Computed values

Compound & Space group & Case & Functional & Largest wavenumber from the one-atom partial Hessian (rest of the lattice frozen) [cm^-1] \\
\hline
β-Ga2O3 & C2/m & Al on Ga's site, charge 0, at a 6-fold site of Ga, Cs symmetry, atom: the defect's Al, with 6 O as neighbours & HSE06 at r2SCAN's lattice & 432 \\